Calculated properties

## MoGeNi (space group I4mm, No. 107)
MACE-MPA-0 (machine-learned potential) results
B$_0$: 176 GPa

## SiC (space group P6$_3$/mmc, No. 194)
rev-vdW-DF2 results
D$_{calc}$: 2.289 g/cm^3
nearest-neighbor distance averaged over all atoms: 1.788 Å
lattice parameter a: 3.097 Å
c-axis lattice parameter: 7.006 Å
⟨d$_{NN}$⟩ (Si site, 3-fold coordination): 1.788 Å
expt.: SiC (α, P63mc): density 3.2 g/cm³ (ceramic, sintered)

## TiSc$_3$O$_6$ (space group P$\bar{6}$2m, No. 189)
SevenNet-l3i5 (machine-learned potential) results
remark: without LO-TO splitting
highest Γ-point phonon frequency: 600 cm-1

## TiZrCa$_2$O$_6$ (space group P4mm, No. 99)
rigid-ion Morse (force field) results
remark: doubtful: it relaxed to a cell whose proportions differ from the given one's by over 8%
shear modulus (VRH average): 82.58 GPa
isotropic Young's modulus in the Voigt–Reuss–Hill (VRH) scheme: 210.1 GPa
Poisson's ratio (Hill): 0.272
polycrystalline longitudinal sound velocity: 8.018 km s⁻¹
transverse sound velocity v$_t$ of the polycrystalline aggregate: 4.485 km s⁻¹
Debye temperature from elastic constants: 636.2 K